At the TASK on r2SCAN geometries level, In₂O₃ (Ia-3) doped on In sites at an atomic ratio Ce/(Ce + In) = 6.25% (1.9×10²¹ cm⁻³) (periodic array of neutral dopants, site beside 6 O, at the undoped r2SCAN lattice, site symmetry 2, no spin-orbit coupling) (remark: not checked against measurements; another form is close in energy, and other methods may prefer it; dopant states pin the Fermi level, so the carrier count is an estimate) shows a mean energy of the lowest majority-spin Ce f level in the conduction band (above the valence band edge) of 3.73 eV, a bottom of the lowest majority-spin Ce f level in the conduction band (above the valence band edge) of 3.72 eV, a top of the lowest majority-spin Ce f level in the conduction band (above the valence band edge) of 3.75 eV, a filling of the lowest majority-spin Ce f level in the conduction band of 70 % and a share on Ce of the lowest majority-spin Ce f level in the conduction band of 98 %. According to r2SCAN, Ce_Mg-doped MgZnO₂ (Pmc2_1, 3.12% of Mg sites, 6.6×10^20 cm^-3) (ordered alloy, periodic array of neutral dopants, at the undoped r2SCAN lattice, no spin-orbit coupling) (remark: not checked against measurements) has a mean energy of the lowest majority-spin Ce f level in the conduction band (above the valence band edge) of 3.18 eV, a bottom of the lowest majority-spin Ce f level in the conduction band (above the valence band edge) of 3.18 eV, a top of the lowest majority-spin Ce f level in the conduction band (above the valence band edge) of 3.18 eV, a filling of the lowest majority-spin Ce f level in the conduction band of 100 % and a share on Ce of the lowest majority-spin Ce f level in the conduction band of 98 %.